With r²SCAN, we obtain for KP3Zn4 (R-3m, #166) a density of 4.11 g/cm³, an energy above competing phases of -8 meV/atom and a cohesive energy of 2.52 eV/atom.